First-principles data

According to HSE, Cs12TiPb5Sn3S4 in P1, #1 has a calculated VBM–CBM gap of 1.24 eV.
According to r2SCAN+rVV10, MnPt2AsF3 in P-1 (remark: the magnetic order is undecided) has a magnetic moment of 0.60 μB/atom.